r²SCAN+rVV10 run on monoclinic NiAsP (space group Cc) finished: volume = 15.9 Å³/atom